ZrMn6GaSn5 (P-6m2), neutral Sn vacancy (site 1 of 4), 39-atom cell, from the pure elements; DFT-r2SCAN; defect formation enthalpy ΔH_f: 1.58 eV
tetragonal La4AsTe7 (No. 115), neutral H interstitial, 24-atom cell, from the pure elements; r2SCAN-L (remark: doubtful: it includes the strain energy of another functional's geometry); defect formation enthalpy ΔH_f: 1.30 eV
cubic Ni4IrNb (No. 216), neutral Nb-site vacancy, 24-atom cell, from the pure elements; AM05 (remark: doubtful: it includes the strain energy of another functional's geometry); defect formation enthalpy ΔH_f: 5.64 eV
rhombohedral Ti4ZrN2 (No. 166), neutral Zr antisite on the Ti site (site 1 of 2), 28-atom cell, from the pure elements; MACE-MPA-0 (machine-learned potential); defect formation enthalpy ΔH_f: 0.52 eV